rSCAN run on Li2Cu6ZrTiTe8 in F-43m (remark: doubtful: it includes the strain energy of another functional's geometry) finished: energy of mixing from LiCu3TiTe4 and LiCu3ZrTe4 in the P-43m structure = 1.022 meV/atom